Computed values

Compound & System & Theory & Remark & Result \\
\hline
H-terminated Si(100)-(2×1) (one H per dimer atom) & one impact of a neutral 25 eV Xe atom, incident at 0° to the surface normal, trajectory 1.92 Å and 0.14 Å from two Si atoms at depths of 1.2 Å and 2.5 Å below the top respectively, 0 K slab & RPBE on r2SCAN geometries & not checked against measurements; not converged with the k-mesh; one trajectory, not a mean & energy of the relaxed slab containing the Xe, plus the ejecta at rest, minus that of the untouched slab and the free projectile 11.70 eV \\
bare amorphous Al2O3 & one impact of a neutral 35 eV Ar atom, incident along the normal, aimed at a point 0.1 Å from the highest atom, which is O, on a line that passes 0.10 Å from O at the top and 1.49 Å from Al 0.5 Å below the top, slab at 0 K & r²SCAN & not checked against measurements; one trajectory, not a mean; a learned potential made the glass & post-impact energy of the relaxed slab and all species leaving it, kinetic energy excluded, with respect to the original slab and the isolated projectile 1.79 eV \\